dried amorphous SiO2, with strained, exposed Si and 1.4 free OH per nm², reaction O-H* + Hf(NMe2)4 → O-Hf(NMe2)3* + HNMe2 (Hf(NMe2)4 = tetrakis(dimethylamido)hafnium) at a full inhibitor layer of aniline (bound by aniline → C6H6N* + H*; 1.4 per nm²), 1.45 nm² cell | HSE06-D3(BJ)//r²SCAN+rVV10 (remark: not checked against measurements; one patch of a glass that a learned potential made; the slab has a lower form) | E(adsorbed products) − E(separated reactants): -1.73 eV | overall reaction energy, separated reactants to separated products: -1.65 eV